Simulation summary

chondrodite (Mg5Si2O8F2) by r²SCAN -> mean electron mass 0.45 electron masses
tetragonal ThBiNTe2 (P4/nmm, no. 129) by r2SCAN+rVV10 -> mean electron mass 0.19 electron masses
GeOSe (C2) by r2SCAN+rVV10 -> mean electron mass 0.54 electron masses
tetragonal GeVO4 (I41md, no. 109) by r2SCAN+U -> mean electron mass 4.00 electron masses